LDA predicts that a (0001)-oriented surface of Mn3Sn in P63/mmc, #194 (4.2 Å thick layer) (remark: doubtful: it includes the strain energy of another functional's geometry) has a surface energy of 2.24 J m⁻². r2SCAN+SOC predicts that the (10-10) surface of ScPdP in P-62m (22.6 Å film) (remark: doubtful: it includes the strain energy of another functional's geometry) has a surface energy of 1.77 J m⁻². r2SCAN+D3(BJ) predicts that a (111)-oriented surface of PdIn2 in Fm-3m, #225 (18.3 Å thick layer) has a surface energy of 1.07 J m⁻². optPBE-vdW gives the (100) surface of Cs2CaI4 in I4/mmm (15.1 Å film) (remark: doubtful: it includes the strain energy of another functional's geometry) a surface energy of 0.19 J m⁻². r2SCAN+rVV10 predicts that a (100)-oriented surface of NiAg2Cu4 in I4mm, #107 (5.5 Å thick layer) (remark: doubtful: the cells may differ in a second way, such as a distortion that only some of them made, so their differences needn't come from the stated change) has a surface energy of 1.85 J m⁻². r²SCAN predicts that a (11-20)-oriented surface of UPt in R-3m, #166 (8.5 Å thick layer) (remark: doubtful: the cell isn't fully relaxed) has a surface energy of 1.17 J m⁻². PET-MAD-S 1.6 (machine-learned potential) gives a (100)-oriented surface of BaAgGaGe2 in I-4m2, #119 (9.2 Å thick layer) a surface energy of 0.71 J m⁻². PET-OMAD-S (machine-learned potential) gives a (11-20)-oriented surface of BaZrO3 in R-3c, #167 (5.9 Å thick layer) a surface energy of 1.05 J m⁻². r²SCAN predicts that a (11-20)-oriented surface of Ca4La in R-3m, #166 (5.7 Å thick layer) has a surface energy of 0.60 J m⁻². HSE gives a (100)-oriented surface of Fe2Co2Ni in I4mm, #107 (3.7 Å thick layer) (remark: doubtful: it includes the strain energy of another functional's geometry) a surface energy of 2.08 J m⁻². HSE predicts that a (010)-oriented surface of Ag2Cu3In in Cm, #8 (7.6 Å thick layer) (remark: doubtful: it includes the strain energy of another functional's geometry) has a surface energy of 1.05 J m⁻². GGA-PBEsol predicts that a (11-20)-oriented surface of Pt2NiCuAl6 in P3m1, #156 (8.3 Å thick layer) has a surface energy of 1.58 J m⁻². HSEsol predicts that a (100)-oriented surface of Co2Pt in C2/m, #12 (15.4 Å thick layer) (remark: doubtful: it includes the strain energy of another functional's geometry) has a surface energy of 1.99 J m⁻². r²SCAN predicts that a (11-20)-oriented surface of TiCuAl in P-6m2, #187 (6.3 Å thick layer) has a surface energy of 2.01 J m⁻². GGA-PBEsol gives a (110)-oriented surface of Ba8Pt3Pd2 in C2/m, #12 (7.6 Å thick layer) a surface energy of 0.46 J m⁻². GGA-PBEsol predicts that a (10-11)-oriented surface of RuIr2Co2 in R-3m, #166 (9.1 Å thick layer) has a surface energy of 3.08 J m⁻². r2SCAN+SOC gives a (100)-oriented surface of Sr3Mg2Zn7 in C2/m, #12 (9.3 Å thick layer) (remark: doubtful: it includes the strain energy of another functional's geometry) a surface energy of 0.70 J m⁻². MS1 predicts that a (100)-oriented surface of AgSbSe3 in C2/m, #12 (20.4 Å thick layer) (remark: doubtful: it includes the strain energy of another functional's geometry) has a surface energy of 0.20 J m⁻². r²SCAN predicts that a (010)-oriented surface of Ba6PN2 in C2/m, #12 (4.1 Å thick layer) has a surface energy of 0.25 J m⁻². r2SCAN+SOC gives a (010)-oriented surface of HfZr3Nb in P-1, #2 (21.0 Å thick layer) (remark: doubtful: it includes the strain energy of another functional's geometry) a surface energy of 1.71 J m⁻². SevenNet-0 (machine-learned potential) gives a (010)-oriented surface of K4ThO4 in C2/m, #12 (3.7 Å thick layer) a surface energy of 0.44 J m⁻². BLYP gives a (100)-oriented surface of Ca2Pt2Pd2P3 in I-4m2, #119 (8.2 Å thick layer) (remark: doubtful: it includes the strain energy of another functional's geometry) a surface energy of 0.83 J m⁻². HSE gives the (100) surface of MgMnCu2S4 in I-42m (5.3 Å film) (remark: doubtful: it includes the strain energy of another functional's geometry) a surface energy of 0.86 J m⁻². r²SCAN predicts that a (100)-oriented surface of KGaPo2 in I4/mcm, #140 (8.7 Å thick layer) has a surface energy of 0.20 J m⁻². r2SCAN+D3(BJ)+SOC predicts that a (11-20)-oriented surface of Mo2Ru4CuAl in R-3m, #166 (4.3 Å thick layer) (remark: doubtful: it includes the strain energy of another functional's geometry) has a surface energy of 2.97 J m⁻². EAM (force field) gives a (100)-oriented surface of TaW2Mo8 in C2/m, #12 (11.2 Å thick layer) a surface energy of 2.94 J m⁻². HISS predicts that the (111) surface of RaF2 in Fm-3m (11.0 Å film) (remark: doubtful: it includes the strain energy of another functional's geometry) has a surface energy of 0.28 J m⁻². r²SCAN gives a (010)-oriented surface of GaAlN2 in Pna21, #33 (9.4 Å thick layer) a surface energy of 2.25 J m⁻². HSE predicts that a (10-10)-oriented surface of Os2B3 in P63/mmc, #194 (10.1 Å thick layer) (remark: doubtful: it includes the strain energy of another functional's geometry) has a surface energy of 2.87 J m⁻². HSE predicts that a (110)-oriented surface of Hf2MoPtSi2 in Pmn21, #31 (9.7 Å thick layer) (remark: doubtful: it includes the strain energy of another functional's geometry) has a surface energy of 2.42 J m⁻². r²SCAN gives the (010) surface of K2PbSeTe in P21/m (11.3 Å film) a surface energy of 0.23 J m⁻². PBEsol+SOC predicts that a (11-20)-oriented surface of NiCu3 in P-6m2, #187 (3.7 Å thick layer) has a surface energy of 2.08 J m⁻².